DFT results

Crystal  Space group  Case  Method  Result
tetragonal F5 K1 Mo2 Te1  P4/mmm, #123  -  r2SCAN+U  ρ 4.33 g/cm3; energy above the convex hull of competing phases 197 meV atom⁻¹; N(EF) 0.14 per eV per atom
Li2Ba2LaN3  P3m1  -  r2SCAN  ρ 4.70 g/cm3; atomisation energy per atom 3.92 eV atom⁻¹; N(EF) 0.37 per eV per atom
NaMo2O4  P-1  -  r2SCAN+rVV10  ρ 5.54 g/cm3; energy above the convex hull of competing phases 7 meV atom⁻¹; atomisation energy per atom 5.59 eV atom⁻¹
rhombohedral lithium magnesium orthophosphate (LiMgPO4)  R3, #146  -  r2SCAN  ρ 2.55 g/cm3; energy above the convex hull of competing phases 36 meV atom⁻¹; atomisation energy per atom 5.31 eV atom⁻¹
orthorhombic Mg1 O4 Pm2  Pbam, #55  -  r2SCAN  ρ 6.69 g/cm3; energy above the convex hull of competing phases 144 meV atom⁻¹
tetragonal As2 K1 Ru2  I4/mmm, #139  -  r2SCAN  ρ 6.02 g/cm3; atomisation energy per atom 4.32 eV atom⁻¹; N(EF) 0.49 per eV per atom
tetragonal Mg1 Sn1 Y1  I4/mmm, #139  -  r2SCAN  ρ 5.02 g/cm3; energy above the convex hull of competing phases -66 meV atom⁻¹; atomisation energy per atom 3.71 eV atom⁻¹; N(EF) 0.33 per eV per atom
monoclinic Al2 N5 Ta1 Zn2  Cc, #9  -  r2SCAN  ρ 6.23 g/cm3; energy above the convex hull of competing phases 21 meV atom⁻¹; atomisation energy per atom 5.25 eV atom⁻¹
tetragonal Bi1 Sc2  P4/nmm, #129  -  r2SCAN  ρ 6.73 g/cm3; energy above the convex hull of competing phases -28 meV atom⁻¹; atomisation energy per atom 4.11 eV atom⁻¹; N(EF) 0.64 per eV per atom
tetragonal Cs1 F1 S1 Sr1  P4/nmm, #129  -  r2SCAN  ρ 4.12 g/cm3; atomisation energy per atom 4.20 eV atom⁻¹
tetragonal B2 Ta5 Zn1  I4/mcm, #140  -  PBE  ρ 14.31 g/cm3; energy above the convex hull of competing phases 72 meV atom⁻¹; atomisation energy per atom 7.16 eV atom⁻¹; N(EF) 0.59 per eV per atom
orthorhombic Pd1 S1 Se1  P212121, #19  -  optB86b-vdW  ρ 5.90 g/cm3; energy above the convex hull of competing phases 33 meV atom⁻¹
tetragonal Mn1 O4 Pt1  I41md, #109  -  PBEsol  ρ 8.76 g/cm3; N(EF) 0.41 per eV per atom
orthorhombic Au1 Cl8 Cu1 Rb4  Cmmm, #65  -  r2SCAN+D3  ρ 3.66 g/cm3; energy above the convex hull of competing phases 28 meV atom⁻¹
monoclinic Cl2 Eu2 O7 Ta2  C2/m, #12  -  r2SCAN  ρ 7.49 g/cm3; energy above the convex hull of competing phases 5 meV atom⁻¹; atomisation energy per atom 6.32 eV atom⁻¹
orthorhombic Mo2 Si6 W1  C222, #21  -  r2SCAN  ρ 7.55 g/cm3; energy above the convex hull of competing phases 42 meV atom⁻¹; N(EF) 0.006 per eV per atom
trigonal As1 O6 Te1 Tl1  P312, #149  -  r2SCAN  ρ 5.99 g/cm3; energy above the convex hull of competing phases -30 meV atom⁻¹; atomisation energy per atom 3.84 eV atom⁻¹
monoclinic B2 O7 Si2  C2, #5  non-spin-polarized  r2SCAN  ρ 1.85 g/cm3; atomisation energy per atom 6.54 eV atom⁻¹
monoclinic As2 Ba2 Ge1  P21/c, #14  -  r2SCAN+rVV10  ρ 5.29 g/cm3; energy above the convex hull of competing phases -23 meV atom⁻¹; atomisation energy per atom 4.04 eV atom⁻¹
Cs5Pb3F15  P63mc  -  r2SCAN+rVV10  ρ 5.56 g/cm3; energy above the convex hull of competing phases 44 meV atom⁻¹; atomisation energy per atom 3.82 eV atom⁻¹
Na3MgNbO5  P2/c  -  r2SCAN  ρ 3.90 g/cm3; energy above the convex hull of competing phases 30 meV atom⁻¹; atomisation energy per atom 5.07 eV atom⁻¹
KMnCrTe2  P42/mmc  -  r2SCAN+rVV10  ρ 4.75 g/cm3; energy above the convex hull of competing phases 24 meV atom⁻¹; atomisation energy per atom 3.35 eV atom⁻¹
orthorhombic Cl3 Ra1 Tl1  Pnma, #62  -  r2SCAN  ρ 5.20 g/cm3; energy above the convex hull of competing phases 49 meV atom⁻¹; atomisation energy per atom 3.65 eV atom⁻¹
monoclinic C1 Hf2 N4  P21/c, #14  non-spin-polarized  r2SCAN  ρ 8.62 g/cm3; atomisation energy per atom 6.84 eV atom⁻¹